DFT results

[transition-state theory on PBEsol with r²SCAN+rVV10's prefactor] Ir monomer at a B step, the kind with triangular microfacets, on Ir(111) (remark: the same calculation in r2SCAN+rVV10 missed its lab check on barriers): rate per path of hopping along the step's foot (25 °C) = 5.1e-06 s⁻¹, rate per path of hopping along the step's foot (100 °C) = 0.016 s⁻¹, rate per path of hopping along the step's foot (250 °C) = 150 s⁻¹, rate per path of hopping along the step's foot (400 °C) = 24000 s⁻¹
[transition-state theory on RPBE with PBEsol's prefactor] lone copper adatom at a close-packed step on Cu(100) whose edge has manganese in every second site (remark: the same calculation in r2SCAN+rVV10 missed its lab check on barriers; the added element's arrangement is assumed): rate per path of hopping along the step's foot (25 °C) = 1.5e+07 s⁻¹, rate per path of hopping along the step's foot (100 °C) = 1.9e+08 s⁻¹, rate per path of hopping along the step's foot (250 °C) = 3.2e+09 s⁻¹, rate per path of hopping along the step's foot (400 °C) = 1.5e+10 s⁻¹